Computed values

CdGa10O16 [R3m, No. 160] | HSE | lattice thermal conductivity (LTC) along the highest-LTC direction, HSE06-BTE, 300 K 8.17 W/(m K) | HSE06 gain in phonon thermal conductivity at room temperature on removing isotope scattering 0.71 %
CaInO(BO3) [Pnma, No. 62] | r²SCAN | volume 12 A^3/atom